DFT results

According to r²SCAN, As12 La1 Os4 [Im-3] has an interband ε_2 at 0.5 eV of 9.8, an interband ε_2 at 0.75 eV of 2.9, an interband ε_2 at 1 eV of 4.2, an interband ε_2 at 1.25 eV of 3.6, an interband ε_2 at 1.5 eV of 3.2 and an interband ε_2 at 2 eV of 13.

At the r2SCAN+rVV10 level, Cu3 Hf1 Te4 [P-43m] shows an interband ε_2 at 0.5 eV of 13, an interband ε_2 at 0.75 eV of 4.0, an interband ε_2 at 1 eV of 3.5, an interband ε_2 at 1.25 eV of 1.6, an interband ε_2 at 1.5 eV of 1.3 and an interband ε_2 at 2 eV of 0.55.